First-principles data

Q: What does optB88-vdW//rev-vdW-DF2 give for SiHCl3* → SiCl3* + H* on Cl-precovered, Si-terminated tetragonal MoSi2(112) (8.1 Cl/nm²) (slab cell with a surface area of 1.24 nm²) (remark: the same calculation in rev-vdW-DF2 missed its lab check on clean surfaces' barriers; the layer has a lower arrangement that the search missed; the surface itself rearranges; the layer rearranges into a higher form than its reference, and a lower one may exist; may include a further rebuilding of the surface; it binds differently on the clean surface)?
A: The coverage-induced shift of the transition-state energy from its clean-surface value, both relative to the gas phase is 1.90 eV.

Task: estimate the r2SCAN+rVV10//rev-vdW-DF2 result for the reaction Ru(C6H6)(chd)* → Ru(cyclo[CCHCHCHCHCH])(chd)* + H* on Ru(10-15) precovered with 5.9 CO per nm² (1.69 nm² cell, chd: 1,3-cyclohexadiene) (remark: the same calculation in rev-vdW-DF2 missed its lab check on clean surfaces' barriers).
Answer: coverage-induced shift of the transition-state energy from its clean-surface value, both relative to the gas phase 0.51 eV

Task: estimate the rev-vdW-DF2 result for H abstraction from CH3OH* forming CH3O* and H* on Mo(110) functionalized with 2.3 acac per nm² (1.75 nm² cell, acac: acetylacetonate) (remark: this method missed its lab check on clean surfaces' barriers; the layer has a lower arrangement that the search missed; the barrier may be too high, as the path starts above the reactants' lowest state; the clean surface's cell may differ in width).
Answer: coverage-induced shift of the transition-state energy from its clean-surface value, both relative to the gas phase 0.29 eV

Task: estimate the r2SCAN+rVV10//rev-vdW-DF2 result for the reaction AlH(CH3)2* → AlH(CH3)* + CH3* on Al-terminated RuAl(100) precovered with 11.2 CO per nm² (slab cell with a surface area of 1.07 nm²) (remark: the same calculation in rev-vdW-DF2 missed its lab check on clean surfaces' barriers; the layer rearranges into a higher form than its reference, and a lower one may exist; the barrier may be too low, as DFT didn't follow the whole path; it binds differently on the clean surface).
Answer: coverage-induced shift of the transition-state energy from its clean-surface value, both relative to the gas phase 2.72 eV

Task: estimate the rev-vdW-DF2 result for the reaction N2H4* → NH2NH* + H* on Ir(111) precovered with 2.5 Me-amd per nm² (1.61 nm² cell, Me-amd: N,N'-dimethylacetamidinate) (remark: this method missed its lab check on clean surfaces' barriers; the clean surface's cell may differ in width).
Answer: coverage-induced shift of the transition-state energy from its clean-surface value, both relative to the gas phase 0.47 eV

Task: estimate the optB88-vdW//rev-vdW-DF2 result for the reaction Ni(CO)4* → Ni(CO)3* + CO* on Ni/Si-terminated NiSi(111) precovered with 7.8 Ni per nm² (1.16 nm² cell) (remark: the same calculation in rev-vdW-DF2 missed its lab check on clean surfaces' barriers; the saddle is mainly another motion than the bond's breaking; the clean surface's value is doubtful).
Answer: coverage-induced shift of the transition-state energy from its clean-surface value, both relative to the gas phase -1.71 eV

Q: What does RPBE//rev-vdW-DF2 give for the reaction TaBr5* → TaBr4* + Br* on Al-terminated Al3Ta(110) precovered with 3.6 CH3CH(CH2)CH3 per nm² (slab cell with a surface area of 1.4 nm²) (remark: the layer rearranges into a higher form than its reference, and a lower one may exist; it binds differently on the clean surface)?
A: The coverage-induced shift of the transition-state energy from its clean-surface value, both relative to the gas phase is 2.58 eV.

Q: What does r2SCAN+rVV10//rev-vdW-DF2 give for the reaction Rh(acac)(cod)* + H* → Rh(cod)* + Hacac* on Rh(111) precovered with 5.1 H per nm² (1.57 nm² cell, Hacac: acetylacetone (enol), acac: acetylacetonate, cod: 1,5-cyclooctadiene) (remark: the same calculation in rev-vdW-DF2 missed its lab check on clean surfaces' barriers; a lower path, on which other bonds change too, may exist; the clean surface's value is doubtful; the slab's lower magnetic state isn't used; the clean surface's cell may differ in width)?
A: The coverage-induced shift of the transition-state energy from its clean-surface value, both relative to the gas phase is -0.22 eV.

Task: estimate the rev-vdW-DF2 result for the reaction Cu(dmap)2* → Cu(dmap)* + dmap* on Al-terminated θ-CuAl2(001) precovered with 15.9 Al per nm² (1.83 nm² cell, dmap: 1-dimethylamino-2-propoxide) (remark: this method missed its lab check on clean surfaces' barriers; the surface itself rearranges; the clean surface was searched harder than the layer; it binds differently on the clean surface; the clean surface's value is doubtful).
Answer: coverage-induced shift of the transition-state energy from its clean-surface value, both relative to the gas phase 0.38 eV

Q: What does r2SCAN+rVV10//rev-vdW-DF2 give for the reaction Ni(CH2CHCH2)(Cp)* → Ni(Cp)* + CH2CHCH2* on Ni-terminated δ-Ni2Si(100) (axes b < a < c) precovered with 2.9 N(CH3)2 per nm² (slab cell with a surface area of 1.05 nm²) (remark: the same calculation in rev-vdW-DF2 missed its lab check on clean surfaces' barriers; the surface itself rearranges; the layer rearranges into a higher form than its reference, and a lower one may exist; it binds differently on the clean surface; the clean surface's value is doubtful)?
A: The coverage-induced shift of the transition-state energy from its clean-surface value, both relative to the gas phase is 2.57 eV.

Q: What does rev-vdW-DF2 give for the reaction Co(acac)2* → Co(CH3C(O)CHC(CH2)O)(acac)* + H* on Si-terminated CoSi2(111) precovered with 2.7 acac per nm² (1.49 nm² cell, acac: acetylacetonate) (remark: this method missed its lab check on clean surfaces' barriers; the barrier may be far too high, as the path may not begin at the reactant's lowest pose; the surface itself rearranges; the layer rearranges into a higher form than its reference, and a lower one may exist; the search may have missed a lower arrangement of the layer; it binds differently on the clean surface)?
A: The coverage-induced shift of the transition-state energy from its clean-surface value, both relative to the gas phase is 2.52 eV.

Task: estimate the rev-vdW-DF2 result for the NbSi2(10-12) surface reaction SiHCl3* → SiCl3* + H* (Si-terminated slab, 13.7 at./nm² of preadsorbed Si) (slab cell with a surface area of 1.53 nm²) (remark: this method missed its lab check on clean surfaces' barriers; the layer has a lower arrangement that the search missed; the surface itself rearranges; the clean surface's value is doubtful).
Answer: coverage-induced shift of the transition-state energy from its clean-surface value, both relative to the gas phase 0.38 eV

Task: estimate the rev-vdW-DF2 result for the reaction Sc(Me-amd)Cp2* → ScCp2* + Me-amd* on Al/Sc-terminated Al3Sc(111) precovered with 2.0 Me-amd per nm² (2.03 nm² cell, Me-amd: N,N'-dimethylacetamidinate) (remark: this method missed its lab check on clean surfaces' barriers; it binds differently on the clean surface; the clean surface's value is doubtful).
Answer: coverage-induced shift of the transition-state energy from its clean-surface value, both relative to the gas phase 2.72 eV

Q: What does r2SCAN+rVV10//rev-vdW-DF2 give for the elementary reaction SiH3N(CH3)2* → SiH2N(CH3)2* + H* on the Si-terminated (111) surface of C54-phase TiSi2 at a preadsorbed F coverage of 13.2 nm⁻² (slab cell with a surface area of 1.36 nm²) (remark: the same calculation in rev-vdW-DF2 missed its lab check on clean surfaces' barriers; the layer has a lower arrangement that the search missed; the barrier may be too high, as the path starts above the reactants' lowest state; the surface itself rearranges; counts from the reactant's rearranged layer; the top may be too high, as its layer is in a higher form than the reactant's; the search may have missed a lower arrangement of the layer; may include a further rebuilding of the surface; the layer is metastable; the clean surface's value is doubtful)?
A: The coverage-induced shift of the transition-state energy from its clean-surface value, both relative to the gas phase is 0.63 eV.

Q: What does r2SCAN+rVV10//rev-vdW-DF2 give for the reaction Al(C2H5)3* → Al(C2H5)2* + C2H5* on Al-terminated γ-TiAl(110) precovered with 2.9 CH3CH(CH3)O per nm² (slab cell with a surface area of 1.37 nm²) (remark: the same calculation in rev-vdW-DF2 missed its lab check on clean surfaces' barriers; the saddle has no imaginary mode on a rigid slab; the slab's lower magnetic state isn't used; it binds differently on the clean surface)?
A: The coverage-induced shift of the transition-state energy from its clean-surface value, both relative to the gas phase is 0.23 eV.

Q: What does optB88-vdW//rev-vdW-DF2 give for decomposition of SiH3Cl* to SiH3* + Cl* on Ru/Si-terminated RuSi(110) in the CsCl structure type, preloaded with 14.4 Si/nm² (slab cell with a surface area of 0.97 nm²) (remark: the same calculation in rev-vdW-DF2 missed its lab check on clean surfaces' barriers; it binds differently on the clean surface)?
A: The coverage-induced shift of the transition-state energy from its clean-surface value, both relative to the gas phase is 1.18 eV.

Task: estimate the RPBE//rev-vdW-DF2 result for the decomposition of Al(CH3)2Cl* to Al(CH3)2* + Cl* over Al/Co-terminated CoAl(110) in the presence of coadsorbed PF3 (3.3 nm⁻²) (slab cell with a surface area of 0.91 nm²) (remark: the saddle is mainly another motion than the bond's breaking; the clean surface's value is doubtful; the top lies below the separated reactants or products).
Answer: coverage-induced shift of the transition-state energy from its clean-surface value, both relative to the gas phase 0.96 eV

Task: estimate the rev-vdW-DF2 result for the reaction PtCl2(CO)2* → PtCl2(CO)* + CO* on Si-terminated PtSi(011) (axes b < a < c) precovered with 17.7 Pt per nm² (slab cell with a surface area of 1.58 nm²) (remark: this method missed its lab check on clean surfaces' barriers; the surface itself rearranges; the clean surface's value is doubtful).
Answer: coverage-induced shift of the transition-state energy from its clean-surface value, both relative to the gas phase -1.07 eV

Task: estimate the optB88-vdW//rev-vdW-DF2 result for SiCl4* → SiCl3* + Cl* on O-precovered, Si-terminated tetragonal WSi2(112) (2.4 O/nm²) (slab cell with a surface area of 1.24 nm²) (remark: the same calculation in rev-vdW-DF2 missed its lab check on clean surfaces' barriers; the layer has a lower arrangement that the search missed; counts from the reactant's rearranged layer; the top may be too high, as its layer is in a higher form than the reactant's; the clean surface's value is doubtful; it binds differently on the clean surface).
Answer: coverage-induced shift of the transition-state energy from its clean-surface value, both relative to the gas phase 0.50 eV

Q: What does optB88-vdW//rev-vdW-DF2 give for SiH3Cl* dissociation to SiH2Cl* + H* on the Co/Si termination of CoSi(100), EtCp-precovered at 1.9 nm⁻² (slab cell with a surface area of 1.56 nm²) (remark: the same calculation in rev-vdW-DF2 missed its lab check on clean surfaces' barriers; the clean surface's value is doubtful; the clean surface's cell may differ in width)?
A: The coverage-induced shift of the transition-state energy from its clean-surface value, both relative to the gas phase is -0.02 eV.

Q: What does optB88-vdW//rev-vdW-DF2 give for the reaction AlCl* → Al* + Cl* on Al/Rh-terminated RhAl(110) precovered with 5.9 Cl per nm² (slab cell with a surface area of 1.01 nm²) (remark: the same calculation in rev-vdW-DF2 missed its lab check on clean surfaces' barriers; only an estimate, as no saddle converged)?
A: The coverage-induced shift of the transition-state energy from its clean-surface value, both relative to the gas phase is 0.98 eV.

Q: What does r2SCAN+rVV10//rev-vdW-DF2 give for the reaction Al(CH3)3* → Al(CH3)2* + CH3* on Al/Ni-terminated NiAl(110) precovered with 1.2 dmap per nm² (1.64 nm² cell, dmap: 1-dimethylamino-2-propoxide) (remark: the same calculation in rev-vdW-DF2 missed its lab check on clean surfaces' barriers; counts from the reactant's rearranged layer; the top may be too high, as its layer is in a higher form than the reactant's; the search may have missed a lower arrangement of the layer; it binds differently on the clean surface; the clean surface's cell may differ in width)?
A: The coverage-induced shift of the transition-state energy from its clean-surface value, both relative to the gas phase is 0.11 eV.

Q: What does r2SCAN+rVV10//rev-vdW-DF2 give for the decomposition of Si2H6* to SiH3SiH2* + H* over silicon-terminated Mo3Si(110) with preadsorbed bromine (7.4 atoms/nm²) (slab cell with a surface area of 1.35 nm²) (remark: the same calculation in rev-vdW-DF2 missed its lab check on clean surfaces' barriers; the layer rearranges into a higher form than its reference, and a lower one may exist; it binds differently on the clean surface)?
A: The coverage-induced shift of the transition-state energy from its clean-surface value, both relative to the gas phase is 2.04 eV.

Q: What does optB88-vdW//rev-vdW-DF2 give for the reaction RhCl(CO)2* → RhCl(CO)* + CO* on Si-terminated MnP-type RhSi(011) (axes b < a < c) precovered with 7.6 Cl per nm² (slab cell with a surface area of 1.58 nm²) (remark: the same calculation in rev-vdW-DF2 missed its lab check on clean surfaces' barriers; the layer rearranges into a higher form than its reference, and a lower one may exist)?
A: The coverage-induced shift of the transition-state energy from its clean-surface value, both relative to the gas phase is 1.67 eV.

Task: estimate the r2SCAN+rVV10//rev-vdW-DF2 result for the reaction Si3H8* → SiH3SiH2* + SiH3* on Si-terminated IrSi(011) (axes b < a < c) precovered with 8.9 Cl per nm² (slab cell with a surface area of 1.57 nm²) (remark: the same calculation in rev-vdW-DF2 missed its lab check on clean surfaces' barriers; only an estimate, as no saddle converged; it binds differently on the clean surface; the clean surface's value is doubtful).
Answer: coverage-induced shift of the transition-state energy from its clean-surface value, both relative to the gas phase 3.30 eV